Task: estimate the DFT (r2SCAN) result for tetragonal KGaGeS₄ (I-4, tetragonal).
Answer: formation enthalpy -0.9 eV per atom

Q: What does SOGGA give for MgHfNi2 (Fm-3m)?
A: The softest optical mode frequency at q = 0 (negative if unstable) is 141.8 cm-1.